Computed values

When Hg-site Co in hexagonal mercury oxide (1 in 12) is calculated with HSE06, the calculated gap between filled and empty levels is 1.492 eV, the net spin moment of the cell is 3 μB and the largest spin moment on one atom is 2.669 μB.
We ran r2SCAN+rVV10 on Si-site B (site 3 of 5) in Sn<sub>3</sub>Si<sub>5</sub>Ge<sub>8</sub> (#6) (1 in 10) and found that its calculated gap between filled and empty levels is 0.000 eV.
When O-site S (3-fold site) in AgPd<sub>2</sub>AuO<sub>4</sub> (#10) (1 in 12) is calculated with vdW-DF-C09, the calculated gap between filled and empty levels is 0.000 eV.
We ran TM on Ga<sub>15</sub>NiSb<sub>16</sub> (#217) (remark: doubtful: the moment doesn't fit the electron count, so bands are partly filled on this k-mesh) and found that its calculated gap between filled and empty levels is 0.000 eV.
When a neutral Cd vacancy in CsRbCdHgSb<sub>2</sub> (#156) (24-atom cell) is calculated with PBEsol, the calculated gap between filled and empty levels is 0.000 eV.
We ran r²SCAN on a neutral Si-on-C antisite in SnSi<sub>6</sub>C (#1) (32-atom cell) and found that its calculated gap between filled and empty levels is 0.000 eV.
We ran r2SCAN+D3(BJ)-ATM+SOC on In<sub>4</sub>NP<sub>2</sub>As (#6) and found that its calculated gap between filled and empty levels is 0.000 eV.
When Cd-site Ta in stannite copper cadmium germanium selenide (#121) (1 in 4) is calculated with HSE06, the calculated gap between filled and empty levels is 0.000 eV.
We ran r2SCAN+rVV10 on a neutral Pb vacancy in PbSnS<sub>2</sub> (#2) (32-atom cell) (remark: doubtful: the cells may differ in a second way, such as a distortion that only some of them made, so their differences needn't come from the stated change) and found that its calculated gap between filled and empty levels is 0.181 eV.
When In6GaNAs6 (P1) is calculated with r²SCAN, the calculated gap between filled and empty levels is 0.000 eV.
When Sb-site Pb (next to 6 Te) in GeSb<sub>4</sub>STe<sub>6</sub> (#164) (1 in 12) is calculated with BLYP, the calculated gap between filled and empty levels is 0.000 eV.
When N substituting for O in KRhO2 (R-3m) (7.14% N) is calculated with PBEsol, the calculated gap between filled and empty levels is 0.297 eV.